PBEsol predicts that Pb₄SnSe₃Te₂ [I4mm, No. 107] (remark: doubtful: the gap is so narrow that the bands may be crossed or inverted) has a calculated band gap of 0.09 eV.